Calculated properties

[DFT-r2SCAN] ScZrRu (space group Cmcm, No. 63): Im ε_inter at ħω = 0.5 eV = 47, Im ε_inter at ħω = 0.75 eV = 37, Im ε_inter at ħω = 1 eV = 32, Im ε_inter at ħω = 1.25 eV = 31, Im ε_inter at ħω = 1.5 eV = 28, Im ε_inter at ħω = 2 eV = 24
[r²SCAN+rVV10] BiMnSn2Se5 (space group Cmc2_1, No. 36): resistivity–mean free path product along the worst axis = 116 ×10⁻¹⁶ Ω m², transport spin polarization = 79 %
[DFT-r2SCAN] Y2Ir2Ga (space group Immm, No. 71): cell volume per atom = 20.1 A^3/atom
[r²SCAN with spin–orbit coupling] Cu2ZnSiSe2S2 (space group Fmm2, No. 42): magnitude of the valence-band spin splitting = 2 meV, linear spin-splitting coefficient for holes = 0.07 eV Å, spin-splitting energy ΔE (CB) = 2 meV, SOC-induced spin-splitting parameter α (conduction band) = 0.22 eV Å